Computed values

rev-vdW-DF2 run on elementary step NH2NH* + * → NHNH* + H* on Ru(10-15) finished: N-H distance in the transition state (breaking bond) = 1.42 Å, magnitude of the transition state's imaginary frequency (rigid slab) = 1253 cm-1, net Bader charge on the adsorbate in the transition state = -0.52 e, zero-point correction to the forward barrier = -0.23 eV
rev-vdW-DF2 run on the reaction CH2NHC* → CH2NC* + H* on Si-terminated CoSi2(111) finished: N-H distance in the transition state (breaking bond) = 1.53 Å, magnitude of the transition state's imaginary frequency (rigid slab) = 1189 cm-1, net Bader charge on the adsorbate in the transition state = -1.55 e, zero-point correction to the forward barrier = -0.21 eV
rev-vdW-DF2 run on elementary step CH3NHC* + * → CH3NC* + H* on W(110) finished: N-H distance in the transition state (breaking bond) = 1.41 Å, magnitude of the transition state's imaginary frequency (rigid slab) = 1408 cm-1, net Bader charge on the adsorbate in the transition state = -1.01 e, zero-point correction to the forward barrier = -0.22 eV
rev-vdW-DF2 run on reaction NH2* + NH* → NH3* + N* on Mo/N-terminated β-Mo2N(001) finished: N-H distance in the transition state (breaking bond) = 1.20 Å, N-H distance in the transition state (forming bond) = 1.45 Å, magnitude of the transition state's imaginary frequency (rigid slab) = 991 cm-1, net Bader charge on the adsorbate in the transition state = -1.25 e, zero-point correction to the forward barrier = -0.13 eV
rev-vdW-DF2 run on CH3NH2* dissociation to CH3NH* + H* on the TiN(100) surface exposing both N and Ti finished: N-H distance in the transition state (breaking bond) = 1.53 Å, magnitude of the transition state's imaginary frequency (rigid slab) = 441 cm-1, net Bader charge on the adsorbate in the transition state = -0.13 e, zero-point correction to the forward barrier = -0.19 eV
rev-vdW-DF2 run on dissociation of adsorbed NH into adsorbed H and N on Al/Rh-terminated RhAl(110) finished: N-H distance in the transition state (breaking bond) = 1.63 Å, magnitude of the transition state's imaginary frequency (rigid slab) = 1042 cm-1, net Bader charge on the adsorbate in the transition state = -1.52 e, zero-point correction to the forward barrier = -0.16 eV
rev-vdW-DF2 run on reaction Hf(N(CH3)2)2(NH3)* → Hf(N(CH3)2)2(NH2)* + H* on Hf/N-terminated HfN(100) (remark: the program warned about an electronic state; the barrier may be too low, as DFT didn't follow the whole path) finished: N-H distance in the transition state (breaking bond) = 1.35 Å, magnitude of the transition state's imaginary frequency (rigid slab) = 1230 cm-1, net Bader charge on the adsorbate in the transition state = -0.39 e, zero-point correction to the forward barrier = -0.14 eV
rev-vdW-DF2 run on CHNH* → HCN* + H* step on the Si-terminated RhSi(011) slab (MnP prototype, axes b < a < c) finished: N-H distance in the transition state (breaking bond) = 1.48 Å, magnitude of the transition state's imaginary frequency (rigid slab) = 1226 cm-1, net Bader charge on the adsorbate in the transition state = -1.27 e, zero-point correction to the forward barrier = -0.20 eV
rev-vdW-DF2 run on conversion of adsorbed NH3 and adsorbed fluorine into adsorbed NH2 and adsorbed HF on Rh(111) finished: N-H distance in the transition state (breaking bond) = 1.60 Å, H-F distance in the transition state (forming bond) = 1.01 Å, magnitude of the transition state's imaginary frequency (rigid slab) = 270 cm-1, net Bader charge on the adsorbate in the transition state = -0.40 e, zero-point correction to the forward barrier = -0.10 eV
rev-vdW-DF2 run on loss of one H atom from adsorbed CH3CH(CH3)NH to the surface, forming CH3CH(CH3)N* and H*, on Al-terminated CuAl2(001) (θ phase) finished: N-H distance in the transition state (breaking bond) = 1.56 Å, magnitude of the transition state's imaginary frequency (rigid slab) = 1209 cm-1, net Bader charge on the adsorbate in the transition state = -1.70 e, zero-point correction to the forward barrier = -0.21 eV
rev-vdW-DF2 run on elementary step NH* + O* → OH* + N* on NiAl(110) with mixed Al/Ni termination finished: N-H distance in the transition state (breaking bond) = 1.50 Å, H-O distance in the transition state (forming bond) = 1.17 Å, magnitude of the transition state's imaginary frequency (rigid slab) = 1244 cm-1, net Bader charge on the adsorbate in the transition state = -2.72 e, zero-point correction to the forward barrier = -0.14 eV
rev-vdW-DF2 run on the reaction CH2NH* → CH2N* + H* on Al-terminated γ-TiAl(110) finished: N-H distance in the transition state (breaking bond) = 1.39 Å, magnitude of the transition state's imaginary frequency (rigid slab) = 1219 cm-1, net Bader charge on the adsorbate in the transition state = -1.99 e, zero-point correction to the forward barrier = -0.18 eV